## LiZr₃Ir₄ (I4/mmm)
r²SCAN results
electrons per atom (filled shells, Zr 4d): 3.0
band centre from the Fermi level (filled shells, Zr 4d): -3.50 eV
electrons per atom (filled shells, Ir 5d): 8.0
band centre from the Fermi level (filled shells, Ir 5d): -3.24 eV

## Pa₄PuO₁₀ (R-3m)
r²SCAN results
electrons per atom (filled shells, Pu 5f): 5.3
band centre from the Fermi level (filled shells, Pu 5f): -1.06 eV
electrons per atom (filled shells, O 2p): 4.6
band centre from the Fermi level (filled shells, O 2p): -5.90 eV

## Rb₂CuV₂O₄(PO₄)₂ (P2₁/c)
r2SCAN+U results
electrons per atom (filled shells, P 3p): 1.0
band centre from the valence band top (filled shells, P 3p): -5.44 eV
electrons per atom (filled shells, O 2p): 4.9
band centre from the valence band top (filled shells, O 2p): -2.63 eV

## C₇H₉FO₂ (C2/c)
r2SCAN+rVV10 results
electrons per atom (filled shells, F 2p): 5.2
band centre from the valence band top (filled shells, F 2p): -5.04 eV

## CaPtInGa (C2/m)
r²SCAN results
electrons per atom (filled shells, Ga 4s): 1.3
band centre from the Fermi level (filled shells, Ga 4s): -6.44 eV
electrons per atom (filled shells, Ga 4p): 2.4
band centre from the Fermi level (filled shells, Ga 4p): -2.99 eV

## La₂FeIr₄P₃ (P-4m2)
r²SCAN results
electrons per atom (filled shells, Ir 5d): 7.9
band centre from the Fermi level (filled shells, Ir 5d): -3.66 eV
electrons per atom (filled shells, P 3p): 3.5
band centre from the Fermi level (filled shells, P 3p): -5.32 eV

## Sc2Pt4InSi (Amm2)
r²SCAN results
electrons per atom (filled shells, Sc 3d): 1.8
band centre from the Fermi level (filled shells, Sc 3d): -2.64 eV
electrons per atom (filled shells, Pt 5d): 9.0
band centre from the Fermi level (filled shells, Pt 5d): -3.62 eV
electrons per atom (filled shells, In 5s): 1.2
band centre from the Fermi level (filled shells, In 5s): -6.47 eV

## BaSrZn₅ (Pnma)
r²SCAN results
electrons per atom (filled shells, Ba 5p): 6.0
band centre from the Fermi level (filled shells, Ba 5p): -13.93 eV
electrons per atom (filled shells, Zn 3d): 10
band centre from the Fermi level (filled shells, Zn 3d): -7.32 eV

## Pt₃CuZn (C2/c)
r²SCAN results
electrons per atom (filled shells, Pt 5d): 9.2
band centre from the Fermi level (filled shells, Pt 5d): -3.17 eV
electrons per atom (filled shells, Cu 3d): 9.7
band centre from the Fermi level (filled shells, Cu 3d): -2.51 eV
electrons per atom (filled shells, Zn 3d): 10
band centre from the Fermi level (filled shells, Zn 3d): -7.22 eV

## KSrHgSb (F-43m)
r2SCAN+rVV10 results
electrons per atom (filled shells, K 3p): 6.0
band centre from the valence band top (filled shells, K 3p): -14.28 eV
electrons per atom (filled shells, Hg 5d): 10
band centre from the valence band top (filled shells, Hg 5d): -7.11 eV
electrons per atom (filled shells, Sb 5s): 1.8
band centre from the valence band top (filled shells, Sb 5s): -8.04 eV

## Sc6Ir5Cu (Immm)
r²SCAN results
electrons per atom (filled shells, Sc 3d): 1.9
band centre from the Fermi level (filled shells, Sc 3d): -2.79 eV
electrons per atom (filled shells, Ir 5d): 8.1
band centre from the Fermi level (filled shells, Ir 5d): -2.99 eV
electrons per atom (filled shells, Cu 3d): 9.7
band centre from the Fermi level (filled shells, Cu 3d): -3.28 eV

## Sc₅As₃ (Pnma)
r²SCAN results
electrons per atom (filled shells, Sc 3d): 1.9
band centre from the Fermi level (filled shells, Sc 3d): -1.90 eV
electrons per atom (filled shells, As 4s): 1.6
band centre from the Fermi level (filled shells, As 4s): -11.60 eV
electrons per atom (filled shells, As 4p): 4.1
band centre from the Fermi level (filled shells, As 4p): -3.62 eV

## Y₆Pd₅Zn (Cmmm)
r²SCAN results
electrons per atom (filled shells, Y 4d): 2.1
band centre from the Fermi level (filled shells, Y 4d): -2.28 eV
electrons per atom (filled shells, Pd 4d): 9.3
band centre from the Fermi level (filled shells, Pd 4d): -3.39 eV
electrons per atom (filled shells, Zn 3d): 9.9
band centre from the Fermi level (filled shells, Zn 3d): -7.39 eV

## Cs2SBr6 (Fm-3m)
r2SCAN+rVV10 results
electrons per atom (filled shells, Cs 5p): 6.0
band centre from the valence band top (filled shells, Cs 5p): -6.38 eV
electrons per atom (filled shells, S 3p): 3.4
electrons per atom (filled shells, Br 4p): 5.4
band centre from the valence band top (filled shells, Br 4p): -1.22 eV

## ZrSnBi (P4/nmm)
r2SCAN+rVV10 results
electrons per atom (filled shells, Zr 4d): 3.1
band centre from the Fermi level (filled shells, Zr 4d): -1.72 eV
electrons per atom (filled shells, Sn 5s): 1.3
band centre from the Fermi level (filled shells, Sn 5s): -7.59 eV
electrons per atom (filled shells, Sn 5p): 2.7
electrons per atom (filled shells, Bi 6s): 1.7

## La₈Ir₃PdTe₄ (R-3m)
r2SCAN+rVV10 results
electrons per atom (filled shells, Pd 4d): 9.3
band centre from the Fermi level (filled shells, Pd 4d): -3.51 eV
electrons per atom (filled shells, Te 5s): 1.6
band centre from the Fermi level (filled shells, Te 5s): -11.37 eV
electrons per atom (filled shells, Te 5p): 4.4
band centre from the Fermi level (filled shells, Te 5p): -3.04 eV

## SrInIO₆ (P-31c)
r²SCAN results
electrons per atom (filled shells, O 2p): 5.0
band centre from the valence band top (filled shells, O 2p): -2.02 eV

## Ba₃Fe₂MoO₉ (P-3m1)
r2SCAN+U results
electrons per atom (filled shells, O 2p): 5.1
band centre from the valence band top (filled shells, O 2p): -2.01 eV

## La₂NbPt₃Si₄ (P-4m2)
r²SCAN results
electrons per atom (filled shells, La 5d): 2.2
band centre from the Fermi level (filled shells, La 5d): -2.95 eV
electrons per atom (filled shells, La 4f): 0.2
band centre from the Fermi level (filled shells, La 4f): -2.06 eV
electrons per atom (filled shells, Nb 4d): 4.3
band centre from the Fermi level (filled shells, Nb 4d): -2.24 eV

## NiCuSn₄ (P4/mmm)
r²SCAN results
electrons per atom (filled shells, Ni 3d): 8.9
band centre from the Fermi level (filled shells, Ni 3d): -2.15 eV
electrons per atom (filled shells, Cu 3d): 9.7
band centre from the Fermi level (filled shells, Cu 3d): -3.81 eV
electrons per atom (filled shells, Sn 5s): 1.5
band centre from the Fermi level (filled shells, Sn 5s): -7.48 eV

## La5CoGe2 (Pbam)
r²SCAN results
electrons per atom (filled shells, La 5d): 2.2
band centre from the Fermi level (filled shells, La 5d): -1.61 eV
electrons per atom (filled shells, La 4f): 0.2
band centre from the Fermi level (filled shells, La 4f): -1.27 eV
electrons per atom (filled shells, Co 3d): 7.9
band centre from the Fermi level (filled shells, Co 3d): -1.82 eV

## Zr₂CuAl₂ (C2/m)
r²SCAN results
electrons per atom (filled shells, Zr 4d): 3.1
band centre from the Fermi level (filled shells, Zr 4d): -1.50 eV
electrons per atom (filled shells, Cu 3d): 9.7
band centre from the Fermi level (filled shells, Cu 3d): -3.51 eV
electrons per atom (filled shells, Al 3p): 2.5
band centre from the Fermi level (filled shells, Al 3p): -2.29 eV

## Sr2Pt4ZnGe3 (P-4m2)
r²SCAN results
electrons per atom (filled shells, Ge 4p): 3.1
band centre from the Fermi level (filled shells, Ge 4p): -3.68 eV

## FeZn₃ (Pm-3m)
r²SCAN results
electrons per atom (filled shells, Fe 3d): 7.1
band centre from the Fermi level (filled shells, Fe 3d): -2.34 eV
electrons per atom (filled shells, Zn 3d): 10
band centre from the Fermi level (filled shells, Zn 3d): -7.70 eV